Simulation summary

Compound	Case	Theory	Remark	Result
cleavage of the Si–Ge bond by HF in water for the SiF$_{3}$-Ge(GeH$_{3}$)$_{3}$ cluster model of SiGe	3 further explicit waters, etchant at 1 mol/L, associative path	r²SCAN-D4/SMD//B3LYP-D4	this method missed its lab check; in ωB97M-V/SMD it lies below a neighboring minimum, so is no barrier from that side	Gibbs energy of the first transition state relative to the separated reactants (Si-F forms and H transfer, 25 °C) 28.5 kJ/mol
aqueous cleavage of the Ge-Ge bond of GeH-Ge at a corner of a ten-atom cage cut from germanium and capped with H, as on a (111) face (a cluster model of germanium) by F⁻	3 further explicit waters, etchant at 1 mol/L, direct path with no adduct	LC-ωPBE-D3(BJ)/SMD//B3LYP-D4	this method missed its lab check; no saddle was found, so a constrained structure stands in for it	Gibbs energy of the first transition state relative to the separated reactants (Ge-F forms and Ge-Ge breaks, 25 °C) 176.7 kJ/mol